Compound, Space group, Case, Theory, Remark, O vacancy migration barrier for 3D diffusion (HSE06) [eV]
monoclinic ZrVO4, P2/c, "ion: O, by: vacancy, directions: 3", "a search for hops corrected in HSE06 (with a learned potential, which alone relaxed some or all structures)", here with no correction for the supercell's size, 0.89
double perovskite Ba2NiMoO6, Fm-3m, -, "a search for hops corrected in HSE06 (with a learned potential, which alone relaxed some or all structures)", -, 1.26
monoclinic ZrO2, P21/c, -, "a search for hops corrected in HSE06 (with a learned potential, which alone relaxed some or all structures)", here with no correction for the supercell's size, 1.16
1:2 ordered perovskite barium magnesium tantalate, -, -, "a search for hops corrected in HSE06 (with a learned potential, which alone relaxed some or all structures)", here with no correction for the supercell's size, 1.99
orthorhombic perovskite strontium hafnate, Pnma, -, "HSE06 (on a learned potential's structures, which DFT didn't relax again where its forces were small, with any size correction from that potential's own relaxations, and in HSE06's lattice)", here with no correction for the supercell's size, 0.68
rhombohedral La4Ti3O12, R-3, -, "HSE06 (on a learned potential's structures, which DFT didn't relax again where its forces were small, with any size correction from that potential's own relaxations, and in HSE06's lattice)", here with no correction for the supercell's size, 0.80
wolframite-type magnesium tungstate, P2/c, "ion: O, by: vacancy, directions: 3", "a search for hops corrected in HSE06 (with a learned potential, which alone relaxed some or all structures)", here with no correction for the supercell's size, 2.85
tetragonal aluminum tantalate (AlTaO4), I41md, "ion: O, by: vacancy, directions: 3", "a search for hops corrected in HSE06 (with a learned potential, which alone relaxed some or all structures)", here with no correction for the supercell's size, 0.87
tetragonal hafnium germanate (HfGeO4), I41/a, -, "HSE06 (on a learned potential's structures, which DFT didn't relax again where its forces were small, with any size correction from that potential's own relaxations, and in HSE06's lattice)", -, 1.49
Ca2Hf7O16, R-3, "ion: O, by: vacancy, directions: 3", "a search for hops corrected in HSE06 (with a learned potential, which alone relaxed some or all structures)", -, 2.06
triclinic Lu4Hf3O12, P-1, -, "a search for hops corrected in HSE06 (with a learned potential, which alone relaxed some or all structures)", here with no correction for the supercell's size, 1.19
Bi2MgO6, P42/mnm, -, "HSE06 (on a learned potential's structures, which DFT didn't relax again where its forces were small, with any size correction from that potential's own relaxations, and in HSE06's lattice)", -, 1.16